r2SCAN gives the Σ83 (735)[11-2] symmetric tilt grain boundary in fcc Al a shortest Al-Al distance of 2.56 Å. r2SCAN gives the Σ17 (530)[001] symmetric tilt grain boundary in CsCl-type IrAl a shortest Al-Al distance of 2.54 Å, a shortest Al-Ir distance of 2.46 Å and a shortest Ir-Ir distance of 2.70 Å. r2SCAN gives the Σ57 (445)[1-10] symmetric tilt grain boundary in CsCl-type RhAl (remark: a lower structure may exist) a shortest Al-Al distance of 2.45 Å, a shortest Al-Rh distance of 2.32 Å and a shortest Rh-Rh distance of 2.82 Å.